DFT results

| Formula | Space group | System | Theory | Remark | Result |
|---|---|---|---|---|---|
| titanium mononitride | Fm-3m, No. 225 | Ni on Ti's site at the coherent twin boundary through the cations on (111) | r²SCAN | not checked against measurements; the reference site may not be converged; a lower structure may be missing | ΔE_seg (site adjacent to the fault plane, nearest position, negative = segregation favored) -0.088 eV; change in fault energy per 1% of sites, estimated for a dilute random solid solution 6.1 mJ/m² |
| single Pt-for-Co substitution 0.1 Å under the mixed Co–Si termination of CoSi(100) | - | - | rev-vdW-DF2 | this method missed its lab check on pure metals | energy of segregation from the corresponding site 4.3 Å deep to this site (negative if favorable) -1.30 eV |
| carborundum | F-43m, No. 216 | Al on C's site at the antiphase boundary on (110), translated along the interface relative to the ideal geometry, total charge -1 | PBEsol on r2SCAN geometries | not checked against measurements; the reference site may not be converged | ΔE_seg (site adjacent to the fault plane, nearest position, negative = segregation favored) -3.534 eV |
| rhodium aluminide | Pm-3m, No. 221 | Mo on Rh's site at the antiphase boundary on (110), R = 1/2[1-11], after in-plane sliding away from the ideal structure | PBEsol on r2SCAN geometries | not checked against measurements; the reference site may not be converged; the guest's magnetic state differs between sites; this method finds another magnetic state | ΔE_seg (site adjacent to the fault plane, nearest position, negative = segregation favored) 0.362 eV; E_seg at the most stable site near the fault, negative for binding 0.350 eV |